1. GeBiTe2 (space group P2/m): GGA-PBEsol separation of the closest pair of atoms 3.091 Å
2. C15 CaAl2 (space group Fd-3m), neutral N interstitial, 24-atom cell: PBE+D3(BJ) average DOS within approximately ±0.4 eV of the Fermi level 0.450 states/eV per atom
3. TaW, thin film exposing the (100) face, ≈10 Å thick, Ta → Mo substitution at the outermost Ta sites: DFT-LDA computed band-gap energy 0.00 eV
4. tetragonal HfTaNbC3 (space group I4mm), neutral O at an interstitial site (O(i)), 30-atom simulation cell: GGA-PBEsol average DOS within approximately ±0.4 eV of the Fermi level 0.280 states/eV per atom
5. monoclinic RuPt3Ni2 (space group C2/m): GGA-PBEsol enthalpy of formation 0.01 eV atom⁻¹
6. tetragonal ordered Ge2.5Si0.5N4 (space group I-4), substitutional O on the N site (ON) (next to 2 Ge and 1 Si), x_O = 6.25%: r²SCAN total spin moment ms of the cell 0.999 μ_B, max. atomic spin moment ms 0.338 μ_B
7. WMoSeTe3 (space group Pm): rev-vdW-DF2 hole effective mass mh* harmonically averaged over directions 1.518 mₑ
8. rhombohedral Cd3Hg2S3Se2 (space group R3m), (11-20)-oriented surface, t_film = 8.6 Å: r2SCAN+D3(BJ)-ATM E_vac − E_CBM 4.46 eV
9. TiSiO4 (space group P2): DFT-LDA computed band-gap energy 4.04 eV
10. beta-Li3PO4 (space group Pmn21), F substituting for O (site 2 of 3), 1 in 16: r²SCAN lattice parameter a 6.061 Å, cell length b 5.333 Å, c lattice constant 4.839 Å, ⟨dNN⟩ at the dopant site 1.780 Å, volumetric strain based on volume per atom 2.691 %
11. trigonal Ba3P (space group P-31m), substitutional K on the Ba site (KBa), 1-in-18 replacement: r²SCAN lattice parameter a 8.212 Å, c lattice constant 8.118 Å, avg. dopant–NN distance (2 neighbors) 3.360 Å, volumetric strain based on volume per atom 0.318 %
12. tetragonal PbSn4Se5 (space group I4/mmm), (110)-oriented surface, t_film = 9.0 Å: HSE03 computed band-gap energy 0.59 eV
13. tetragonal ordered Na0.5Li0.5Cl (space group P4/mmm): GGA-PBE direction-averaged optical dielectric constant 2.711, mean long-wavelength refractive index 1.646, optical birefringence (extraordinary minus ordinary) 0.000
14. Ti, thin film exposing the (11-20) face, ≈9 Å thick, Ti → Nb substitution at the outermost Ti sites: GGA-PBEsol vacuum work function 3.35 eV
15. orthorhombic Fe2Pt3PdNi2 (space group Cmmm), substitutional Au on the Pt site (AuPt) (next to 4 Fe, 4 Ni and 4 Pt), x_Au = 16.7%: AM05 average DOS within approximately ±0.4 eV of the Fermi level 1.021 states/eV per atom, spin polarization P close to the Fermi level -55.00 %, total spin moment ms of the cell 18.44 μ_B, max. atomic spin moment ms 3.172 μ_B
16. monoclinic BiSb3Se3Te3 (space group Pm), two-dimensional (2D) nanosheet, 2L: PBE+D3(BJ) (remark: doubtful) E_vac − E_CBM 4.28 eV
17. Mg4I3Br5, S substituting for I (site 2 of 3) in a sheet, 16.7% S: DFT-LDA E_vac − E_VBM 6.59 eV
18. Hf4TiSnS12 (space group P-1): vdW-DF-cx cell volume per atom 21.2 Å3/atom
19. tetragonal PdPb2 (space group I4/mcm), (101)-oriented surface, t_film = 6.8 Å: r2SCAN+SOC (remark: doubtful) average DOS within approximately ±0.2 eV of the Fermi level 0.636 states/eV per atom
20. orthorhombic La3Au4Sn4 (space group Immm): GGA-PBEsol crystallographic density Dx 10.47 g/cm3, average nearest-neighbor distance 2.896 Å, lattice parameter a 4.688 Å, cell length b 7.263 Å, c lattice constant 15.65 Å, average bond length from Au to its 5 closest atoms 2.827 Å
21. CaCl2, thin film exposing the (111) face, ≈8 Å thick, Cl → I substitution at the outermost Cl sites: PBE+D3 E_vac − E_VBM 7.08 eV
22. GeSc2SeTe3 (space group Imm2), (100) surface, 14.3 Å film: GGA-PBEsol E_vac − E_VBM 4.69 eV
23. rhombohedral Hf2CO (space group R-3m), neutral Hf vacancy (VHf), 28-atom supercell, referenced to the pure elements: r²SCAN E_f 1.81 eV
24. LiAg, thin film exposing the (110) face, ≈13 Å thick, Li → Ti substitution at the outermost Li sites: r²SCAN (remark: doubtful) average DOS within approximately ±0.2 eV of the Fermi level 0.690 states/eV per atom